DFT results

r²SCAN gives trigonal RhNaTe<sub>2</sub> in #164 an average electron effective mass of 0.23 m_e.

r2SCAN+D3(BJ) gives ZrS2 in R-3m (-1% biaxial strain in the (0001) plane) a V/N of 22.6 Å3/atom.

rVV10 predicts that InGe2SbSe5 in P3m1 has an elastic constant C<sub>44</sub> of 11.66 GPa and an isotropic Poisson ratio (VRH) of 0.319.

PET-MAD-S 1.6 (machine-learned potential) predicts that orthorhombic Zn<sub>3</sub>CdSeS<sub>3</sub> in #38 has a Debye temperature derived from elastic moduli of 286.6 K.

r²SCAN predicts that tetragonal Sn<sub>4</sub>Ni in #139 (under biaxial strain of +2.4% in the (001) plane) has an electronic DOS in a window of about ±0.2 eV centered on the Fermi energy of 0.497 states/eV per atom, a strain energy of 12.14 meV per atom and a half-trace of the in-plane stress tensor (compression negative) of 3.247 GPa.

HSE06 predicts that monoclinic CaSr<sub>3</sub>BaO<sub>5</sub> in #8 (remark: doubtful: the cell and its end members may not have kept one structure) has a mixing enthalpy with respect to I4/m Sr<sub>4</sub>CaO<sub>5</sub> and I4/m Ba<sub>4</sub>CaO<sub>5</sub> of 18.10 meV per atom.

PBEsol+DMFT gives orthorhombic Ni<sub>2</sub>PtTi in #63 a largest persistent d-electron local moment in the paramagnet of 0.055 Bohr magnetons, a largest instantaneous d-shell moment m<sub>inst</sub> of 1.595 Bohr magnetons and a quasi-particle mass in units of the bare band mass of 1.320.

PBEsol predicts that tetragonal Al<sub>6</sub>P<sub>5</sub>As in #115 has a transverse sound velocity v<sub>t</sub> of the polycrystalline aggregate of 4.141 km/s and a Debye temperature derived from elastic moduli of 498.9 K.